First-principles data

| compound | system | theory | remark | smallest-magnitude principal value of the ¹¹⁹Sn hyperfine tensor [MHz] | ¹¹⁹Sn hyperfine A-tensor eigenvalue with the second-largest absolute value [MHz] | principal ¹¹⁹Sn hyperfine coupling constant of largest magnitude [MHz] |
|---|---|---|---|---|---|---|
| rutile stannic oxide | zinc-hydrogen pair (Zn_Sn–Hᵢ), charge 0, spin 1/2, about C1 symmetry, nucleus: Sn with 6 O at 1.99 to 2.16 Å, 2.16 Å from the atom with the most spin | HSE06 | the isotropic part lacks core polarization | 119 | 124 | 141 |
| gallium(III) nitride (GaN) | iron-tin pair (Fe_Ga–Sn_Ga), charge 0, spin 2, about Cs symmetry, nucleus: Sn with 4 N at 2.00 to 2.07 Å, part of the defect, 3.25 Å from the atom with the most spin | HSE06 | the isotropic part lacks core polarization | 7.40 | 9.76 | 10.0 |